Simulation summary

Within B3LYP+SOC, Cs2KNaOI2 (space group Immm) (+2.4% biaxial strain in the (001) plane) is found to have a calculated E_g^dir of 3.031 eV.
Within GW (G0W0@PBE), Na2HgSiS3Se (space group Cm) is found to have a calculated E_g^dir of 2.754 eV.